Calculated properties

r2SCAN+D3(BJ) predicts that Na2La2Sn3O10 (I4/mmm) (remark: doubtful) has a hole effective mass mh* harmonically averaged over directions of 2.939 m_0.